Calculated properties

DFT-r2SCAN gives Li2SrAu2Sb2 in R-3m a N(E_F) with SOC of 0.12 per eV per atom.